Within DFT-PBEsol, PrN [Fm-3m] (+1% biaxial strain in the (001) plane, other dimensions held) is found to have a mean nearest-neighbour distance of 2.488 Å, a shortest bond length from Pr to its first coordination sphere of 2.488 Å and a distance from praseodymium to the furthest atom in its first coordination sphere of 2.512 Å.

Within DFT (LDA), ScBi [Fm3̄m, cubic] (in the ScSb lattice) is found to have a mean nearest-neighbour distance of 2.877 Å and an average nearest-neighbor distance at the 6-coordinate Bi site of 2.877 Å.

Within DFT-PBEsol, Ag3Sb [Pmm2] (+1% biaxial strain in the (001) plane, other dimensions held) is found to have a mean nearest-neighbour distance of 2.917 Å, a shortest bond length from Sb to its first coordination sphere of 2.954 Å and a distance from antimony to the furthest atom in its first coordination sphere of 3.184 Å.

Within DFT-PBEsol, ScTiGa2O6 [R3] (on the lattice of ScAlGa2O6) is found to have a mean nearest-neighbour distance of 1.923 Å and an average nearest-neighbor distance at the 6-coordinate Ti site of 2.015 Å.

CuPt-type In₀.₅Ga₀.₅As ((0001)-plane biaxial strain: -1.5%, cell clamped out of plane) was studied in DFT-PBE, where its mean nearest-neighbour distance equals 2.518 Å, its shortest bond length from In to its first coordination sphere equals 2.603 Å and its distance from indium to the furthest atom in its first coordination sphere equals 2.660 Å.

Within DFT-PBEsol, BaPd₂CTe [P4mm, tetragonal] (in the BaPd₂CSe lattice) is found to have a mean nearest-neighbour distance of 2.468 Å and an average nearest-neighbor distance at the 5-coordinate Te site of 2.768 Å.

Ge₃HfSn₂O₉ [P4mm, tetragonal] (in the Ge₃HfTi₂O₉ lattice) was studied in rVV10, where its mean nearest-neighbour distance equals 2.047 Å and its d_avg (Sn site to first-shell neighbours) equals 1.937 Å.

A sheet of ReSSe was studied in DFT-PBEsol, where its mean nearest-neighbour distance equals 2.438 Å, its height difference Δz between the highest and lowest atoms equals 3.464 Å, its lattice constant a equals 3.056 Å and its average nearest-neighbor distance at the 6-coordinate Re site equals 2.475 Å.

Within DFT-PBE, CsBr [Pm-3m] (on the lattice of TlBr) is found to have a mean nearest-neighbour distance of 3.503 Å and an average nearest-neighbor distance at the 8-coordinate Cs site of 3.503 Å.

MgPd [Pm3̄m, cubic] (in the MgAu lattice) was studied in DFT-PBE, where its mean nearest-neighbour distance equals 2.860 Å and its average nearest-neighbor distance at the 8-coordinate Pd site equals 2.860 Å.

Au₆In₄SnBi [C2/m, monoclinic] ((010)-plane biaxial strain: -3.6%, cell clamped out of plane) was studied in DFT-PBE (remark: doubtful: a control may not isolate what it is meant to, or may not be quite as described), where its mean nearest-neighbour distance equals 2.812 Å, its shortest bond length from Au to its first coordination sphere equals 2.755 Å and its distance from gold to the furthest atom in its first coordination sphere equals 3.410 Å.

Within DFT-PBE, LaYAlGaO₆ [R3, rhombohedral] ((0001)-plane biaxial strain: +3%, cell clamped out of plane) is found to have a mean nearest-neighbour distance of 2.054 Å, a shortest bond length from La to its first coordination sphere of 2.419 Å and a distance from lanthanum to the furthest atom in its first coordination sphere of 2.419 Å.

Within DFT-PBE, Ni₃Pd₃Sn₂ [Pm, monoclinic] (in the Ni₃Cu₃Sn₂ lattice) is found to have a mean nearest-neighbour distance of 2.604 Å and an average nearest-neighbor distance at the 12-coordinate Pd site of 2.696 Å.

HfMoS₅ [I4mm, tetragonal] (in the VMoS₅ lattice) was studied in DFT-PBE, where its mean nearest-neighbour distance equals 2.203 Å and its average nearest-neighbor distance at the 5-coordinate Hf site equals 2.312 Å.

Ge₄SSe₂Te [Pm, monoclinic] ((001)-plane biaxial strain: +1%, cell clamped out of plane) was studied in rev-vdW-DF2, where its mean nearest-neighbour distance equals 2.561 Å, its shortest bond length from Ge to its first coordination sphere equals 2.411 Å and its distance from germanium to the furthest atom in its first coordination sphere equals 2.628 Å.

Within DFT-PBE, a sheet of NbSe₂ (under an in-plane biaxial strain of -1.2%) is found to have a mean nearest-neighbour distance of 2.606 Å, a height difference Δz between the highest and lowest atoms of 3.385 Å, a shortest bond length from Nb to its first coordination sphere of 2.606 Å and a distance from niobium to the furthest atom in its first coordination sphere of 2.606 Å.